| crystal | functional | remark | result |
|---|---|---|---|
| P_Se–V_Se complex with both defects in the same Se plane of free-standing monolayer 2H-WSe2 | rev-vdW-DF2 | a lower bound, as the guest's own compounds aren't counted; not checked against measurements | formation energy when neutral (W-rich, with P from black P) 2.47 eV; formation energy when neutral (Se-rich, with P from black P) 3.95 eV |
| Fe on W's site beside an adatom of H in free-standing monolayer 2H-WS2 | rev-vdW-DF2 | a lower bound, as the guest's own compounds aren't counted; not checked against measurements | formation energy when neutral (W-rich, with Fe from bcc Fe and H from H2 gas) 2.98 eV; formation energy when neutral (S-rich, with Fe from bcc Fe and H from H2 gas) 0.49 eV |
| P adsorbed on free-standing single-layer 2H-MoTe2 | HSE06 | not checked against measurements | formation energy when neutral (from black P) 2.92 eV |
| SH on the nitrogen site in freestanding monolayer h-BN | rev-vdW-DF2 | a lower bound, as the guest's own compounds aren't counted; not checked against measurements | formation energy when neutral (B-rich, with S from α-S and H from H2 gas) 0.72 eV; formation energy when neutral (N-rich, with S from α-S and H from H2 gas) 3.27 eV |
| P-for-S substitution in suspended single-layer SnS with puckered (phosphorene-like) structure | r2SCAN+rVV10 | a lower bound, as the guest's own compounds aren't counted; not checked against measurements | formation energy when neutral (Sn-rich, with P from black P) 1.18 eV; formation energy when neutral (S-rich, with P from black P) 1.95 eV |
| NH_S substitutional complex in monolayer 1T-SnS2 without substrate | r2SCAN+rVV10 | not checked against measurements | formation energy when neutral (from N2 gas, H2 gas and α-S) 0.25 eV |
| Sc-for-Mo substitution in a freestanding 2H-phase MoSe2 monolayer | r2SCAN+rVV10 | a lower bound, as the guest's own compounds aren't counted; not checked against measurements | formation energy when neutral (Mo-rich, with Sc from hcp Sc) -0.24 eV; formation energy when neutral (Se-rich, with Sc from hcp Sc) -2.29 eV |
| Cr on Mo's site beside O on S's site in free-standing monolayer 2H-MoS2 | rev-vdW-DF2 | its spin or shape changed in this method; not checked against measurements | formation energy when neutral (from bcc Cr, O2 gas, bcc Mo and α-S) -0.53 eV |
| Cu substituting for Pt in free-standing monolayer 1T-PtSe2 | rev-vdW-DF2 | a lower bound, as the guest's own compounds aren't counted; not checked against measurements | formation energy when neutral (Pt-rich, with Cu from fcc Cu) 1.77 eV; formation energy when neutral (Se-rich, with Cu from fcc Cu) 0.90 eV |
| free-standing phosphorene monolayer with Br at one P site | rev-vdW-DF2 | not checked against measurements | formation energy when neutral (from solid Br and black P) 0.78 eV; formation energy when neutral (with P from the monolayer itself and the rest from the elements) 0.88 eV |
| pair of neighboring Se vacancies in the same atomic plane of a freestanding InSe monolayer | HSE06 | not checked against measurements | formation energy when neutral (from solid Se) 4.94 eV; formation energy when neutral (In-rich) 2.36 eV; formation energy when neutral (Se-rich) 4.94 eV |
| C on Se's site in free-standing monolayer SnSe (puckered) | HSE06 | not checked against measurements | formation energy when neutral (from graphite and solid Se) 4.68 eV |